Computed values

| compound | space group | case | theory | energy relative to the unstrained cell [meV/atom] | uniaxial stress, positive in tension [GPa] |
|---|---|---|---|---|---|
| Mg2SnSiO6 | R3 | +2.4% uniaxial strain along [0001] | r²SCAN | 4.608 | 6.084 |